DFT results

tetragonal GePtO₄ (I4₁md); MACE-MPA-0 (machine-learned potential); energy of formation -1.18 eV/atom
monoclinic ScGa₂AlN₄ (Pm), under an applied pressure of 4 GPa; LDA; computed smallest direct gap 2.999 eV
cubic Ti₂Ni₆B (Fm-3m); PBEsol; computed band gap 0.00 eV
monoclinic MgZnSeTe (Cc); PET-OMAD-S (machine-learned potential); shear modulus (Hill average) 17.51 GPa; Young's modulus (Hill average) 46.66 GPa; Poisson's ratio (Hill average) 0.332; longitudinal speed of sound in a polycrystal 3.930 km/s; transverse speed of sound in a polycrystal 1.969 km/s; elastic Debye temperature 218.6 K
hexagonal HfCo₇ (P-6m2); PBEsol; net moment 1.07 μB/atom; vs experiment: HfCo7 (hexagonal): saturation moment per atom 0.997 μB
alpha-O (C2/m), under an applied pressure of 4.5 GPa; HSE06+D3; mean electron mass 1.48 m_e
C6H4S4 (P21/c), at 1.5 GPa; r2SCAN+D3(BJ); longest distance from S to its first shell of neighbours 1.750 Å; change in volume -8.458 %
monoclinic K₄Pt₂Te₃Se (Cm); AM05; hole mass (harmonic mean over directions) 1.464 m_e